{"formula": "C on O's site near the interface of amorphous Al2O3 on bixbyite In2O3(001)", "case": "2.5 Å into the bixbyite In2O3 from interface 1", "xc": "HISS", "remark": "one site in one model; includes a wider rearrangement of the stack; the same calculation in HSE06 missed its lab check", "position of the +4/+2 defect level above the bixbyite In₂O₃ valence band maximum [eV]": 2.82}